Computed values

Compound & Symmetry & System & Method & Remark & Result \\
\hline
hole-induced peroxide defect (self-trapped holes, net charge +2) in amorphous In-Ga-Zn oxide of atomic ratio In:Ga:Zn = 2:3:1 & - & in the few-Å vicinity of a VBM O atom, initially threefold coordinated (Zn 1.92 Å, Zn 1.94 Å, In 2.02 Å), electron chemical potential at the CBM, w.r.t. the pristine film & r²SCAN & a learned potential made the glass; not checked against measurements, and a related check on crystals missed; one site in one model; the holes would rather be in the valence band & charged-state formation energy (q = +2) 3.50 eV \\
amorphous HfO2 with 6.7 F per nm² & - & ligand transfer F* + Zn(CH3)2 → CH3* + ZnF(CH3), which hands CH3 to a top Hf atom (originally bonded to 5 F and 1 O), 1.19 nm² cell & transition-state theory on HSE06-D3(BJ)//r2SCAN+rVV10 & r2SCAN+rVV10 missed its lab check on barriers; a higher saddle may lie on the way; a lower path may exist; one patch of a glass that a learned potential made; the barrier may be largely the molecule's release from another site; the products lie above the transition state; the surface is metastable, as it has a lower form & lg(r/s⁻¹) per free surface site at 150 °C, starting from the gas at a pressure of 1 Torr -3.4; lg(r/s⁻¹) per free surface site at 250 °C, starting from the gas at a pressure of 1 Torr -2.5; lg(r/s⁻¹) per free surface site at 350 °C, starting from the gas at a pressure of 1 Torr -1.8; log10 of the unimolecular rate constant in s⁻¹ at 150 °C, adsorbed state to transition state -3.0; log10 of the unimolecular rate constant in s⁻¹ at 250 °C, adsorbed state to transition state 0.1; log10 of the unimolecular rate constant in s⁻¹ at 350 °C, adsorbed state to transition state 2.2 \\
AlH3(N(CH3)3) adsorbed on Cu(111) & - & - & r2SCAN+rVV10//rev-vdW-DF2 & the same calculation in rev-vdW-DF2 missed its lab check & ΔE$_{ads}$ (negative for stable adsorption) -2.00 eV; reaction energy to form it from solid aluminum and gaseous CH$_{4}$, NH$_{3}$ and H$_{2}$ 0.93 eV \\
amorphous InGaZnO4 of low density (5.53 g/cm³) & - & O atom (bonded to 4 In; 3.26 Å from the defect) at an O vacancy holding two H (charge +2; as one H on metal and a hydroxyl; the missing O was bonded to 2 In and 1 Zn; nearest metals In at 2.1 Å, In at 2.1 Å, Zn at 2.6 Å, Zn at 3.6 Å and Zn at 3.6 Å) & HSE06 on r2SCAN geometries & such values missed their lab check; a learned potential made the glass & oxygen-17 quadrupolar coupling C_Q 2.76 MHz \\
initially bare Ge(100), with buckled dimers (p(2×2)), after adsorbing 0.8 O per nm² & - & 1.28 nm² cell & HSE06//r2SCAN+rVV10 & a rebuilt layer, which a real surface needn't reach; r2SCAN+rVV10 missed its lab check on level shifts & valence band maximum of the slab relative to vacuum -5.12 eV; slab E$_{C}$ relative to the vacuum level -4.29 eV \\
gas-phase dissociative electron attachment e⁻ + TiMeF2 → TiF2⁻ + CH3 & - & - & r2SCAN-D4//ωB97X-D3(BJ) & not checked against measurements & thermodynamic energy threshold E$_{thr}$ at 0 K 1.86 eV \\
a-In–Ga–Zn–O with cation ratio In:Ga:Zn = 1:2:1 & - & O atom (bonded to 2 In and 2 Ga; 2.73 Å from the defect) at an O vacancy holding two H (charge +2; as one H on metal and a hydroxyl; the missing O was bonded to 2 In, 1 Ga and 1 Zn; nearest metals Zn at 2.0 Å, Ga at 2.1 Å, In at 2.5 Å, In at 2.9 Å and Ga at 3.2 Å) & r²SCAN & such values missed their lab check; a learned potential made the glass & oxygen-17 quadrupolar coupling C_Q -2.51 MHz; asymmetry η$_{Q}$ of the quadrupole coupling tensor 0.81 \\
third transition state in the aqueous cleavage of the Si-N bond of SiF3-N(SiH3)2 (a cluster model of silicon nitride) by HF with H3O⁺ & - & 3 further explicit waters, etchant at 1 mol/L, its parts already together, associative path; at this point: Si-N breaks & B3LYP-D4/C-PCM & - & internuclear distance of the scissile Si–N bond to the leaving group 2.689 Å; absolute value of the imaginary frequency 110 1/cm \\
alpha-aluminum(III) oxide & R-3c & substitutional iridium impurity at the aluminum site, total magnetization (μB): 1 for q = -3, 0 for q = -4 & r²SCAN & one charge is never the lowest (negative U); an unsure charge correction; this method missed its lab check & (-3/-4) defect level above the top of the valence band 5.60 eV; (-3/-4) defect level below the bottom of the conduction band 1.55 eV \\
HfSiO$_{4}$ with an amorphous structure & - & reaction Si-O + H2O → Si-OH + H-O of one molecule with one Si-O bond, at one 1.65 Å bond of the attacked SiO4 unit, selected for low transition-state energy, the leaving O bound to 1 Si and 2 Hf at 102° and 127° from the bond & transition-state theory on r2SCAN+rVV10 & not checked against measurements; a learned potential made the glass; other bonds change too; may be several orders of magnitude too high; the search is unsure in glasses with a metal; the highest of 2 saddles; rough, as the saddle's unstable mode wasn't resolved; the attacked bond doesn't fully break; a higher saddle may lie on the way; no tunnelling or back reaction & log10 of the reaction rate per bond in s⁻¹ at 25 °C, in equilibrium with the gas at 1 bar 7.0 \\
platinum & Fm-3m & fully relaxed (110)[001] shear deformation & r²SCAN & a lower, probably false magnetic state was set aside; past the first instability in r2SCAN & elastic strain energy per atom at a shear strain of 7% 11.6 meV per atom; elastic strain energy per atom at a shear strain of 10.5% 24.5 meV per atom; elastic strain energy per atom at a shear strain of 12.2% 32.1 meV per atom; elastic strain energy per atom at a shear strain of 13.1% 36.1 meV per atom; elastic strain energy per atom at a shear strain of 14% 40.1 meV per atom; elastic strain energy per atom at a shear strain of 15.8% 48.0 meV per atom \\
non-crystalline SiO$_{2}$ with 4.1 surface OH groups per square nanometer & - & reaction O-H* + MoOCl4 → O-MoOCl3* + HCl at a full inhibitor layer of ethanol (bound by EtOH + OH* → C2H5O* + H2O; 3.4 per nm²), less one molecule per cell,, simulation cell cross-section 1.45 nm² & r2SCAN+rVV10 & not checked against measurements; an unconfirmed saddle; one patch of a glass that a learned potential made; the slab has a lower form & apparent barrier (transition state vs. separated reactants) -0.17 eV; reaction barrier from the adsorbed state 0.83 eV; change in transition-state energy on inhibition, inhibited minus uninhibited, most favourable site on each surface 0.27 eV \\
a shorted capacitor of polar (Pca21) Hf0.5Zr0.5O2 (001) between Ir(110) electrodes & - & 8 cation planes thick, ordered alloy, fcc Ir strained to fit the film, abrupt single-domain model, polarization counted from cubic fluorite, polarized from bottom to top, with one O vacancy in the outermost layer at the bottom interface, one per 79 Å², neutral cell, planes counted from the interface that the polarization points away from & r2SCAN+rVV10 & not checked against measurements & energy shift of the bands in cation layer 7 upon defect formation (E$_{F}$ set to zero) -0.02 eV; energy shift of the bands in cation layer 8 upon defect formation (E$_{F}$ set to zero) 0.00 eV \\
the gas-phase dissociation ZnH(OtBu)⁺ → Zn(OtBu)⁺ + H & - & - & ωB97M-V//ωB97X-D3(BJ) & not checked against measurements & energy of dissociation at 0 K 2.61 eV \\
the gas-phase dissociation MoHCl → MoH + Cl & - & - & ωB97M-V//ωB97X-D3(BJ) & not checked against measurements & ΔE$_{diss}$(0 K) 3.96 eV \\
tungsten silicide & I4/mmm & randomly distributed substitutional P on Si sites, 3.2 defects per 100 lattice sites, i.e. 5% of the Si sublattice, static lattice, directionally averaged & r2SCAN + Kubo-Greenwood on PBEsol geometries & not checked against measurements; the extrapolation to zero broadening is over 20% unsure; the cells have too few levels near the Fermi level for a sure extrapolation; the host has few or slow carriers, so it may be off severalfold & residual (zero-temperature) resistivity 10.1 micro-ohm cm; specific residual resistivity of the defects ρ$_{0}$/c 3.2 μΩ cm per % of sites \\
first intermediate in the aqueous cleavage of the Ge-Ge bond of Ge(GeH3)(OH)2-GeH3 (a cluster model of germanium) by HF with HCl & - & 3 further explicit waters, etchant at 1 mol/L, its parts already together, associative path; at this point: adduct & ωB97M-V/SMD//B3LYP-D4 & - & bond order (Wiberg) of the Ge–Ge linkage to the departing fragment 0.94; IAO charge on the central Ge atom 0.90 e; q$_{IAO}$(leaving Ge) 0.33 e; Wiberg bond index of the newly formed Ge–F bond 0.51 \\
reaction in which H$_{2}$O$_{2}$ in water oxidizes the indium–phosphorus bond of the InP model cluster In(OH)$_{2}$(H$_{2}$O)-PH$_{2}$ & - & +3 explicit H₂O, c(etchant) = 1 mol/L, stepwise oxidation, alternative to the most favorable path found & DLPNO-CCSD(T)/CBS//B3LYP-D4 plus ωB97M-V/SMD solvation & this method missed its lab check; the metal has fewer neighbors than in many solids, so may react far more easily than its film; the metal may hold too few waters; ωB97M-V's barriers on metals are below measured ones & Gibbs free energy barrier at 25 °C (largest rise from the reactants or any preceding minimum) 107.0 kJ/mol \\
wurtzite GaN & P63mc & Ti on Ga's site, charge 0, spin 1/2, about Cs symmetry, nucleus: N with 3 Ga at 1.94 Å and 1 Ti at 2.04 Å, 2.04 Å from the atom with the most spin & DD-PBE0 on HSE06 geometries & - & ¹⁴N Fermi contact hyperfine constant -3.63 MHz; ¹⁴N dipolar HFCC A$_{dip}$ (A∥ = A$_{iso}$ + 2A_dip) 0.80 MHz; e²Qq/h (¹⁴N) -1.47 MHz; spin density integrated over the atom's Voronoi cell 0.019 electrons \\
wurtzite AlN with Sc on 16.7% of the cation sites & - & (0001) film at -1% biaxial strain, one quasi-random Al40Sc8N48 cell & r²SCAN & the same calculation in r2SCAN+rVV10 missed its lab check & kt2 (electromechanical coupling) 8.6 % \\
a-In–Ga–Zn–O with cation ratio In:Ga:Zn = 3:1:2 & - & O atom (bonded to 1 In, 2 Ga and 1 Zn; to 2 In and 2 Zn without the defect; 2.40 Å from the defect) at interstitial H (charge -1; as H on metal; nearest metals Zn at 1.8 Å, In at 1.9 Å, Zn at 2.5 Å, In at 2.7 Å and Ga at 3.3 Å) & r²SCAN & such values missed their lab check; a learned potential made the glass; usually not the lowest form at this charge; includes a lasting rearrangement of the glass; the sign means little, as η is near 1 & oxygen-17 quadrupolar coupling C_Q -1.64 MHz; asymmetry η$_{Q}$ of the quadrupole coupling tensor 0.97 \\
Ru(0001)-(2×2) with 0.25 ML of O in hcp sites & - & surface Ru atom (bonded to O and 9 Ru, and to C of the adsorbate; 1.1 Å below the adsorbate-free surface's top heavy atom; one of 2 alike) beside intact adsorbed CH3, at a coverage of 0.99/nm² & RPBE ΔSCF on r2SCAN+rVV10 geometries & - & Fermi-referenced Ru 3d5/2 XPS binding energy calibrated to a single measured peak 280.13 eV; ruthenium 3d5/2 core-electron binding energy shift (ΔCEBE) from the same level in the substrate 0.13 eV \\
B2 RuAl & Pm-3m & - & r2SCAN+rVV10//rev-vdW-DF2 & not checked against measurements & temperature-dependent free energy of formation evaluated at 200 °C in the harmonic approximation -0.686 eV per atom; temperature-dependent free energy of formation evaluated at 300 °C in the harmonic approximation -0.683 eV per atom; temperature-dependent free energy of formation evaluated at 400 °C in the harmonic approximation -0.680 eV per atom \\
rutile TiO2 with 1 Si for Ti in 8 formula units & - & (110) film clamped to the lattice of MoO2, space group Cm, the ideal rutile cell's axes a ≤ b & GGA-PBEsol & the same calculation in r2SCAN+rVV10 missed its lab check; for one orientation of the dopants; the cell is polar, so this may be a frozen ferroelectric's response; r2SCAN+rVV10 missed a lab check of how strain shifts anatase's soft mode; undoped rutile TiO2 comes out much too soft & soft-mode frequency ω$_{s}$ in the a direction 77 1/cm; soft-mode frequency (E ∥ b) 77 1/cm; soft-mode frequency along the c axis 138 1/cm; soft-mode dielectric strength normalised to the sum over all polar phonons (E ∥ a) 0.11; relative weight of the soft mode in the phonon part of the permittivity (E ∥ b) 0.11; soft-mode fraction of the ionic dielectric constant along c 0.23 \\